Calculated properties

- non-crystalline SiO₂ with 4.1 surface OH groups per square nanometer, reaction O-H* + Cu(hfac)2 → O-Cu(hfac)* + Hhfac (Cu(hfac)2 = bis(hexafluoroacetylacetonato)copper) at a full inhibitor layer of (dimethylamino)trimethylsilane (bound by SiMe3(NMe2) + H* → SiC3H9* + C2H7N; 2.8 per nm²), 1.45 nm² surface unit cell, gas-phase pressure of 10 Pa: transition-state theory on optB88-vdW//r²SCAN+rVV10 (remark: not checked against measurements; crowded by its periodic images; one patch of a glass that a learned potential made; the slab has a lower form; with estimated vibrations) Arrhenius activation energy for reaction from the adsorbed state (250 °C) 2.04 eV, log10 of the first-order rate constant for reaction of the adsorbed species, in s⁻¹, at 250 °C -8.0
- Ru(0001), with a quarter layer of O in hcp hollows (2×2), reaction Hf(OtBu)4 → Hf(OtBu)3* + OtBu* (Hf(OtBu)4 = tetrakis(tert-butoxo)hafnium), 1.76 nm² cell, gas at 10 Pa: transition-state theory on r²SCAN+rVV10 (remark: this method missed its lab check on sticking probabilities; includes a rearrangement of the surface; the saddle covers only part of the step; the saddle may be that of another motion) Arrhenius activation energy for reaction from the adsorbed state (250 °C) 0.33 eV, log10(A / s⁻¹) for the reaction from the adsorbed state at 250 °C 13.7, log10 of the first-order rate constant for reaction of the adsorbed species, in s⁻¹, at 250 °C 10.6, log10 of forward reaction events per site per second at 250 °C, disregarding the reverse reaction 4.0